Computed values

Calculations on Os2Sb2TeS in P-1 with r2SCAN yield a formation energy of -0.19 eV per atom. Calculations on Mg2Hf2Pt3 in R-3m with r2SCAN+D3(BJ)-ATM yield a formation energy of -0.95 eV per atom.